Calculated properties

We ran DFT (PBEsol) on non-crystalline Al3V (melt-quenched, ferromagnetic initial moments) (remark: a learned potential made the glass) and found that its closest V···V contact is 2.24 Å, its separation of the closest V–Al pair is 2.44 Å and its closest Al···Al contact is 2.48 Å.